SiC (space group P6$_{3}$mc), Sn_Si at the Si core of the basal-plane 30° Shockley partial dislocation, 4H polytype, Burgers vector 1/3⟨1-100⟩, line along ⟨11-20⟩, glide plane (0001), core structure: glide set, with its core atoms paired along the line, one defect per 12.3 Å of line by DFT (r2SCAN) (remark: this method missed its lab check in Si) → E$_{b}$ to the dislocation (E$_{b}$ > 0 attractive), E$_{F}$ − E$_{VBM}$ = 0.44 eV 0.62 eV, E$_{b}$ to the dislocation (E$_{b}$ > 0 attractive), E$_{F}$ − E$_{VBM}$ = 2.44 eV 0.62 eV
beta-Si$_{3}$N$_{4}$ (space group P6$_{3}$/m), Ga substituting for Si (Ga$_\text{Si}$), charge 0, spin 1/2, about Cs symmetry, nucleus: N with 2 Si at 1.77 Å and 1 Ga at 1.95 Å, with the most spin by hybrid DFT (HSE06) → PAW-sphere p spin population of the atom 0.476 electrons
(10$\bar{1}$0)-oriented wurtzite ZnO with 4.5 HCl/nm² adsorbed on a previously adsorbate-free surface, lateral cell area of 1.34 nm² by HSE06//r²SCAN+rVV10 → surface-modification-induced change in vacuum level relative to the electrostatic potential at the slab center 1.30 eV
isolated neutral Cr–Rh atom pair, lowest potential curve found, separated-atom asymptote set to zero by scalar-relativistic CCSD(T) (remark: not checked against measurements; less sure, as one determinant describes the pair poorly) → V(r = 1.6 Å) 1.993 eV, V(r = 1.8 Å) -1.058 eV, V(r = 2 Å) -1.626 eV
V_O–2F complex near the interface of a-Al$_{2}$O$_{3}$ on a-InGaZn$_{4}$O$_{7}$, d$_{int}$ = 0.2 Å (in a-Al$_{2}$O$_{3}$, from interface #1) by hybrid DFT (HSE06) (remark: one site in one model; a nearby site is lower; a lower state of another sort isn't counted; a lower structure may be missing; not checked against measurements) → ΔE$_{pass}$ relative to F$_{2}$ molecules, E$_{F}$ at mid-gap of a-InGaZn$_{4}$O$_{7}$ (negative = exothermic) -5.23 eV, energy of the passivation reaction with 2 HF that releases H$_{2}$ (negative = exothermic), E$_{F}$ at midgap of amorphous InGaZn$_{4}$O$_{7}$ 0.58 eV
Ti(N(CH3)2)2NCl adsorbed on N/Ti-terminated TiN(100) by RPBE//rev-vdW-DF2 (remark: the same calculation in rev-vdW-DF2 missed its lab check) → formation energy referenced to solid Ti and gas-phase CH$_{4}$, NH$_{3}$, HCl and H$_{2}$ 1.94 eV
CH$_{2}$OH(ads) → HCHO(ads) + H(ads) on NiAl(110) with mixed Al/Ni termination by harmonic transition-state theory on optB88-vdW//rev-vdW-DF2 (remark: the same calculation in rev-vdW-DF2 missed its lab check on barriers) → 200 °C forward rate constant, log10(k/s⁻¹) 8.8, 300 °C forward rate constant, log10(k/s⁻¹) 9.5, 400 °C forward rate constant, log10(k/s⁻¹) 10.0, base-10 logarithm of the per-site reverse rate constant in s⁻¹ at 300 °C and unit coverages 4.4
wurtzite GaN (space group P6$_{3}$mc), H–vacancy complex (H$_\text{i}$–Va$_\text{N}$), spin state with total moment 1 μB for defect charge +1 and 0 μB for defect charge 0 by HISS (remark: one charge is never the lowest (negative U)) → mass-weighted atomic displacement between the relaxed +1 and 0 charge states 3.41 amu^½ Å, max. atomic displacement, +1/0 0.42 angstrom